Computed values

| Formula | Case | Theory | Center-of-mass distance from the midplane of the sheet [Å] | in-plane c.m. offset from the middle of the defect [Å] | Acute angle between the molecule's axis and the sheet's normal [degrees] | Bader charge q of the molecule [e] | Shortest distance from the molecule's H to the sheet's H [Å] | H-H bond length in the molecule [Å] |
|---|---|---|---|---|---|---|---|---|
| H2/porous graphene (one molecule, free-standing sheet, one C6 ring removed, 6 rim atoms with one H each) | at the transition state for passing through | r2SCAN+rVV10 | 0.00 | 0.00 | 27 | 0.02 | 1.86 | 0.738 |